4H-carborundum (P6$_{3}$mc), $\mathrm{Si_{C}}$–$\mathrm{Si_{C}}$ pair, 4H polytype, charge 0, on the C site with 4 Si at 1.89 Å and the C site with 4 Si at 1.88 to 1.90 Å, atom: Si with 4 Si at 2.14 to 2.16 Å, part of the defect by r²SCAN ΔSCF (remark: such values missed their lab check; the frozen core may make Si's shifts 10 to 20% too large) -> ΔE$_{B}$(Si 2p) relative to the perfect-crystal Si site average -3.06 eV, initial-state term of ΔE$_{B}$(Si 2p) (reference: mean over Si sites in the perfect lattice) -2.71 eV, final-state contribution to the Si 2p core-level shift relative to the average over Si sites in the perfect crystal -0.35 eV
SiO$_{2}$/4H-SiC(11-20) interface, Si atom (bonded to 3 C at 1.89 to 1.95 Å and 1 Si at 2.46 Å; 1.8 Å from the defect's centre; 6.7 Å into the 4H-SiC from the interface) at a C vacancy (charge -2; 6.9 Å into the 4H-SiC from the interface) in a stack by HSE06 ΔSCF (remark: atoms' shifts narrowly missed their lab check; one small model of the interface; the frozen core made Si's shifts 12% too large in test molecules) -> Si 2p binding energy shift with respect to the same atom without the defect -1.74 eV
hexagonal lanthanum(III) oxide (P-3m1), $\mathrm{v_{O}}$–$\mathrm{Si_{La}}$ pair, charge +3, on the O site with 6 La at 2.73 Å and the O site with 4 La at 2.37 to 2.45 Å, atom: Si with 4 O at 1.66 to 1.68 Å, part of the defect by r²SCAN ΔSCF (remark: such values missed their lab check; the frozen core may make Si's shifts 10 to 20% too large) -> Si 2p XPS chemical shift vs. Si on the La site (q = +1) 0.17 eV, initial-state term of ΔE$_{B}$(Si 2p) (reference: Si on the La site, defect charge +1) 0.17 eV, final-state screening term in ΔE$_{B}$(Si 2p) relative to Si_La(q = +1) 0.00 eV
Si(001)–SiO$_{2}$ interface, Si atom (bonded to 3 O at 1.63 to 1.65 Å and 1 B at 2.02 Å; bonded to the added B; 0.3 Å into the Si from the interface) at a Si dangling bond (backed by three Si, a model of the Pb1 centre) with B in place of the Si (charge -1; spin moment 1 μB; 1.0 Å into the Si from the interface) in a stack by PBEsol ΔSCF on HSE06 geometries (remark: atoms' shifts narrowly missed their lab check; one small model of the interface; the mean of any spin-split line; the frozen core made Si's shifts 12% too large in test molecules) -> Si 2p binding energy shift with respect to the same atom without the defect -0.80 eV